Calculated properties

Q: What does PET-OMat-S (machine-learned potential) give for ordered TlGaSe$_{0.5}$Te$_{1.5}$ (space group Pma2)?
A: The heat of formation is -0.42 eV/atom.

Q: What does r2SCAN give for GeTaCSn (space group Pmm2)?
A: The heat of formation is 0.54 eV/atom.